Simulation summary

Crystal, Space group, Case, Method, Remark, Result, experiment
LiHg22Cd8CmS32, P-42m, -, r2SCAN+rVV10, -, bulk modulus 59 GPa, -
BaGe2LaPd4Si2 (102) surface, P4/mmm, -, r2SCAN, perhaps lowered by a distortion, surface energy per unit area 0.92 J/m2, -
LuO6ScSr3, C2, -, r2SCAN, -, mass per unit volume 5.60 g cm⁻³; ΔE vs. competing phases 183 meV atom⁻¹; atomization energy per atom 6.01 eV atom⁻¹, -
Al2ZrTe4, R3m, -, rev-vdW-DF2, -, calculated energy gap 0.00 eV, -
Te2TiZr, P-6m2, -, r2SCAN+rVV10, -, cell volume per atom 22.5 Å^3/atom, -
CsKAgSeCl, Cmc21, -, r2SCAN, -, electronic contribution to the dielectric constant from r2SCAN 4.44, -
antiperovskite Ca3OSn, -, -, HSE06, -, calculated min. direct gap 0.38 eV; calculated band gap with SOC 0.24 eV; mass per unit volume 3.76 g cm⁻³; ΔE vs. competing phases -49 meV atom⁻¹, -
B30Nb13ReTi, P-6m2, -, r2SCAN, -, cell volume per atom 9.1 Å^3/atom, -
InGaAs2, Pna21, -, HSE06, -, calculated min. direct gap 0.90 eV; calculated band gap with SOC 0.78 eV, "Ga0.5In0.5As (alloy, F-43m): band gap = 0.75 eV, band gap = 0.72 eV (polycrystal, 300 K, direct, n = 5e16 to 2.5e18 cm-3, photoconductivity)"
Cs2Te2Zn, C2/m, -, r2SCAN+rVV10, -, mass per unit volume 4.38 g cm⁻³; ΔE vs. competing phases 72 meV atom⁻¹; atomization energy per atom 2.66 eV atom⁻¹, -
Mg8Mo16O31N, P1, element: Mo, PBEsol+U+V (U and V by linear response), -, maximum atomic moment m_max within PBEsol+U+V 1.73 μB, -
AlPt5Ti, P4/mmm, -, r2SCAN, -, cell volume per atom 15.6 Å^3/atom, -